DFT results

r2SCAN gives a random solid solution of Gd₀.₅La₁.₅Sn₂O₇ in Fd-3m an average nearest-neighbor distance d(Gd–O) of 2.49 angstrom and an average nearest-neighbor distance d(La–O) of 2.55 angstrom.

r2SCAN gives a random solid solution of Ru₀.₇₃₃Rh₀.₂₆₇Al in Pm-3m an average nearest-neighbor distance d(Ru–Al) of 2.58 angstrom and an average nearest-neighbor distance d(Rh–Al) of 2.59 angstrom.

r2SCAN predicts that a random alloy of BaNb0.5Ti0.5O3 in Pm-3m has an average nearest-neighbor distance d(Nb–O) of 2.03 angstrom and an average nearest-neighbor distance d(Ti–O) of 2.02 angstrom.

r2SCAN predicts that a random solid solution of Ni₀.₇₅Cu₂.₂₅Pt in Pm-3m has an average Ni–Ni nearest-neighbor distance of 2.54 angstrom, an average nearest-neighbor distance d(Ni–Cu) of 2.60 angstrom, an average nearest-neighbor distance d(Ni–Pt) of 2.59 angstrom, an average Cu–Cu nearest-neighbor distance of 2.60 angstrom and an average nearest-neighbor distance d(Cu–Pt) of 2.60 angstrom.

r2SCAN predicts that a random solid solution of Al₀.₂₄₆Ga₀.₇₅₄P in F-43m has an average nearest-neighbor distance d(Al–P) of 2.37 angstrom and an average nearest-neighbor distance d(Ga–P) of 2.36 angstrom.

r2SCAN+rVV10 gives a random solid solution of Sn₀.₉₃₈Mn₀.₀₆₂S in Pnma an average nearest-neighbor distance d(Sn–S) of 2.64 angstrom and an average nearest-neighbor distance d(Mn–S) of 2.40 angstrom.

r2SCAN gives a random solid solution of LaLu₀.₇₅Sc₀.₂₅O₃ in Pnma an average nearest-neighbor distance d(Lu–O) of 2.21 angstrom and an average nearest-neighbor distance d(Sc–O) of 2.13 angstrom.

r2SCAN gives a random solid solution of La₀.₂₃₈Nd₀.₇₆₂AlO₃ in Pm-3m an average nearest-neighbor distance d(La–O) of 2.67 angstrom and an average nearest-neighbor distance d(Nd–O) of 2.66 angstrom.

r2SCAN+U gives a random solid solution of Co₀.₇₅Mg₀.₂₅CrO₄ in Cmcm an average nearest-neighbor distance d(Co–O) of 2.07 angstrom and an average nearest-neighbor distance d(Mg–O) of 2.09 angstrom.

r2SCAN+U gives a random alloy of Sr2Cr0.25Al0.75TaO6 in Fm-3m an average nearest-neighbor distance d(Cr–O) of 1.96 angstrom and an average nearest-neighbor distance d(Al–O) of 1.92 angstrom.

r2SCAN gives a random alloy of Ti0.75Hf0.25CuSn in P63mc an average Ti–Ti nearest-neighbor distance of 3.10 angstrom, an average nearest-neighbor distance d(Ti–Hf) of 3.13 angstrom, an average nearest-neighbor distance d(Ti–Cu) of 2.99 angstrom, an average nearest-neighbor distance d(Ti–Sn) of 2.96 angstrom, an average Hf–Hf nearest-neighbor distance of 3.17 angstrom and an average nearest-neighbor distance d(Hf–Cu) of 2.99 angstrom.

r2SCAN gives a random alloy of Y0.125Bi0.875VO4 in I41/amd an average nearest-neighbor distance d(Y–O) of 2.39 angstrom and an average nearest-neighbor distance d(Bi–O) of 2.45 angstrom.

r2SCAN predicts that a random solid solution of Sr₀.₆₅Ba₀.₃₅WO₄ in I4₁/a has an average nearest-neighbor distance d(Sr–O) of 2.62 angstrom and an average nearest-neighbor distance d(Ba–O) of 2.73 angstrom.

r2SCAN predicts that a random alloy of Ta0.75Mo0.25 in Im-3m has an average Ta–Ta nearest-neighbor distance of 2.85 angstrom, an average nearest-neighbor distance d(Ta–Mo) of 2.80 angstrom and an average Mo–Mo nearest-neighbor distance of 2.79 angstrom.

r2SCAN predicts that a random solid solution of Al₀.₉₃₈Mo₀.₀₆₂P in F-43m has an average nearest-neighbor distance d(Al–P) of 2.37 angstrom and an average nearest-neighbor distance d(Mo–P) of 2.39 angstrom.

r2SCAN gives a random solid solution of Sc₀.₇₅Cr₀.₂₅N in Fm-3m an average nearest-neighbor distance d(Sc–N) of 2.22 angstrom and an average nearest-neighbor distance d(Cr–N) of 2.17 angstrom.

r2SCAN+rVV10 predicts that a random solid solution of Ge₀.₂₅Sn₀.₇₅Se in Pnma has an average nearest-neighbor distance d(Ge–Se) of 2.57 angstrom and an average nearest-neighbor distance d(Sn–Se) of 2.76 angstrom.

r2SCAN predicts that a random solid solution of Mg₀.₆₂₅Ni₀.₃₇₅S in Fm-3m has an average nearest-neighbor distance d(Mg–S) of 2.57 angstrom and an average nearest-neighbor distance d(Ni–S) of 2.48 angstrom.

r2SCAN predicts that a random solid solution of Y₁.₅Lu₀.₅O₃ in Ia-3 has an average nearest-neighbor distance d(Y–O) of 2.28 angstrom and an average nearest-neighbor distance d(Lu–O) of 2.25 angstrom.

r2SCAN predicts that a random solid solution of Mg₀.₇₅₄Zn₀.₂₄₆O in Fm-3m has an average nearest-neighbor distance d(Mg–O) of 2.10 angstrom and an average nearest-neighbor distance d(Zn–O) of 2.13 angstrom.

r2SCAN predicts that a random solid solution of Te₀.₈₇₅Se₀.₁₂₅O₃ in R-3c has an average nearest-neighbor distance d(Te–O) of 1.92 angstrom and an average nearest-neighbor distance d(Se–O) of 1.82 angstrom.

r2SCAN+U gives a random solid solution of Fe₀.₂₅In₁.₇₅O₃ in R-3c an average nearest-neighbor distance d(Fe–O) of 2.09 angstrom and an average nearest-neighbor distance d(In–O) of 2.19 angstrom.

r2SCAN predicts that a random solid solution of Ti₀.₅V₁.₅GaC in P6₃/mmc has an average nearest-neighbor distance d(Ti–C) of 2.09 angstrom and an average nearest-neighbor distance d(V–C) of 2.02 angstrom.

r2SCAN+rVV10 predicts that a random solid solution of Cd₀.₃₆₄Mg₀.₆₃₆Se in P6₃mc has an average nearest-neighbor distance d(Cd–Se) of 2.64 angstrom and an average nearest-neighbor distance d(Mg–Se) of 2.57 angstrom.